La5Mo2O12(1 1 -2) surface (C2/m) by r²SCAN => surface energy 0.7 J/m2
sodium ferrite (P4_12_12) by HSE => calculated least direct gap 4.68 eV, density 3.29 g/cm³, energy above competing phases 7 meV/atom [expt.: NaFeO2 (phase not stated): density = 4.05 g/cm³]
BaTiTeO6 (P312) by HSE => calculated least direct gap 4.16 eV, calculated band gap with spin-orbit coupling 4.15 eV
Cu8Si (I4/mmm) by r2SCAN+rVV10 => bulk modulus 173 GPa
ordered CdTe0.5Se0.5 (P-4m2) by r²SCAN => formation energy -0.7 eV/atom
LiPdAl2 (Fm-3m) by r²SCAN => bulk modulus 115 GPa
cubic tin dioxide (Pa-3) by r2SCANh => formation energy -1.8 eV/atom [expt.: SnO2 (rutile, P42/mnm): formation enthalpy = -138.8 kcal/mol]
ZnO2 (Pa-3) by HSE => calculated least direct gap 4.60 eV
YTiP (P4/nmm) by r2SCAN+rVV10 => formation energy -1.3 eV/atom
SrLa2Cu6 (P6/mmm) by r²SCAN => magnetic moment 0.0 μB/atom
ScSF (Pmmn) by DD-r2SCANH => excess of the least direct gap over the band gap by DD-r2SCANH 0.72 eV
ZnAl4As4Se (R3m) by G0W0 from r2SCAN => calculated excess of the least direct gap over the band gap by G0W0, before the exciton 0.31 eV